Q: What does r²SCAN+rVV10 give for H-covered GaAs(110) at a coverage of 11.8 H atoms/nm², starting from the clean surface (1.35 nm² surface cell) (remark: a rebuilt layer, which a real surface needn't reach; from a provisional projection)?
A: The back-bond strength as mean ICOHP before modification, Ga–As bonds that stay intact at surface Ga bonding to 1 added H is -5.45 eV and the bond-averaged ICOHP for intact back bonds from surface Ga with 1 added H to neighboring As, after modification is -4.81 eV.